[GGA-PBEsol] tetragonal La5ON4(310) (I4/m, #87): surface energy = 0.7 J/m2